Computed values

Ta2NbP3 (P-3m1) | PBEsol | volume: 15.8 Å³ per atom
AgCuAuSn (F-43m) | PBE | density: 11.14 g/cm³ | mean distance to the nearest neighbour: 2.868 Å | lattice constant a: 6.623 Å | mean distance from the Au site to its 8 nearest neighbours: 2.868 Å
WVS4 (tungsten vanadium sulfide) (P-6m2), biaxial ε∥ = -0.5%, (0001) plane | PBE+D3(BJ) | density of states within about 0.2 eV of the Fermi level: 0.312 states/eV per atom | spin polarisation near the Fermi level: -34.84 % | largest spin moment on one atom: 0.605 μB
RbCu4Te3 (P4/mmm), +3% biaxial strain in the (001) plane | PBEsol | volume: 23.3 Å³ per atom
WMo2VTe8 (tungsten molybdenum vanadium telluride) (Pm), biaxial ε∥ = -1.2%, (001) plane | PBE+D3(BJ) | volume: 23.5 Å³ per atom
B6N5P (R3), -3.6% biaxial (0001) strain at constant perpendicular cell length | PBEsol | mean distance to the nearest neighbour: 1.563 Å | shortest distance from P to its first shell of neighbours: 1.776 Å | longest distance from P to its first shell of neighbours: 1.804 Å
TiOH2 (P4/mmm) | LDA (VWN) | density of states within about 0.2 eV of the Fermi level: 0.046 states/eV per atom
CdZnSeTe (Pm), -1% biaxial strain in the (001) plane | PBEsol+D3 | mean electron effective mass: 0.07 electron masses